Calculated properties

We ran PBEsol+SOC on TiAl3-type Pd3Ta and found that its temperature coefficient of resistance (TCR) at room temperature is 0.36 % per K, its specific electrical resistance at 77 K is 1.6 micro-ohm cm, its resistivity of a 8 nm nanowire along the most favorable of the three axes at room temperature is 22 micro-ohm cm, its current-weighted electron mean free path at room temperature is 16 nm, its Drude relaxation time at room temperature is 25 fs and its κel at room temperature from the Wiedemann–Franz relation is 73 W/mK.

We ran r2SCAN on LaRhIn (P-62m) and found that its temperature coefficient of resistance (TCR) at room temperature is 0.34 % per K, its specific electrical resistance at 77 K is 21 micro-ohm cm, its resistivity of a 8 nm nanowire along the most favorable of the three axes at room temperature is 78 micro-ohm cm, its current-weighted electron mean free path at room temperature is 2.2 nm, its Drude relaxation time at room temperature is 4.9 fs and its κel at room temperature from the Wiedemann–Franz relation is 7.7 W/mK.

We ran PBEsol+SOC on Sr3Ta4O12 (Im-3) and found that its temperature coefficient of resistance (TCR) at room temperature is 0.48 % per K, its specific electrical resistance at 77 K is 1.2 micro-ohm cm, its resistivity of a 8 nm nanowire along the most favorable of the three axes at room temperature is 32 micro-ohm cm, its current-weighted electron mean free path at room temperature is 15 nm, its Drude relaxation time at room temperature is 23 fs and its κel at room temperature from the Wiedemann–Franz relation is 48 W/mK.

We ran r2SCAN on alpha-ThSi2-type lanthanum disilicide (I4_1/amd, #141) and found that its temperature coefficient of resistance (TCR) at room temperature is 0.38 % per K, its specific electrical resistance at 77 K is 2.9 micro-ohm cm, its resistivity of a 8 nm nanowire along the most favorable of the three axes at room temperature is 37 micro-ohm cm, its current-weighted electron mean free path at room temperature is 7.1 nm, its Drude relaxation time at room temperature is 8.8 fs and its κel at room temperature from the Wiedemann–Franz relation is 32 W/mK.

When A15 AuZr3 is calculated with PBEsol+SOC, the temperature coefficient of resistance (TCR) at room temperature is 0.35 % per K, the specific electrical resistance at 77 K is 8.4 micro-ohm cm, the resistivity of a 8 nm nanowire along the most favorable of the three axes at room temperature is 60 micro-ohm cm, the current-weighted electron mean free path at room temperature is 3.1 nm, the Drude relaxation time at room temperature is 7.0 fs and the κel at room temperature from the Wiedemann–Franz relation is 15 W/mK.

We ran r2SCAN on Al16Pt7Zr6 (Fm-3m, #225) and found that its temperature coefficient of resistance (TCR) at room temperature is 0.37 % per K, its specific electrical resistance at 77 K is 11 micro-ohm cm, its resistivity of a 8 nm nanowire along the most favorable of the three axes at room temperature is 110 micro-ohm cm, its current-weighted electron mean free path at room temperature is 6.1 nm, its Drude relaxation time at room temperature is 9.8 fs and its κel at room temperature from the Wiedemann–Franz relation is 11 W/mK.

When MgAu2Ga (P63/mmc) is calculated with r2SCAN, the temperature coefficient of resistance (TCR) at room temperature is 0.35 % per K, the specific electrical resistance at 77 K is 1.7 micro-ohm cm, the resistivity of a 8 nm nanowire along the most favorable of the three axes at room temperature is 17 micro-ohm cm, the current-weighted electron mean free path at room temperature is 17 nm, the Drude relaxation time at room temperature is 13 fs and the κel at room temperature from the Wiedemann–Franz relation is 85 W/mK.

When La2RhIn8 (P4/mmm) is calculated with r2SCAN, the temperature coefficient of resistance (TCR) at room temperature is 0.34 % per K, the specific electrical resistance at 77 K is 4.3 micro-ohm cm, the resistivity of a 8 nm nanowire along the most favorable of the three axes at room temperature is 31 micro-ohm cm, the current-weighted electron mean free path at room temperature is 9.0 nm, the Drude relaxation time at room temperature is 11 fs and the κel at room temperature from the Wiedemann–Franz relation is 35 W/mK.